DFT results

PBEsol on HSE06 geometries run on baddeleyite-type HfO2, Sr–Ta complex (Sr(Hf)–Ta(Hf)), charge 0, spin 1/2, about C1 symmetry, nucleus: Hf with 7 O at 2.02 to 2.46 Å, 2.03 Å from the atom with the most spin finished: integrated spin magnetization in the atom's Voronoi volume = -0.010 electrons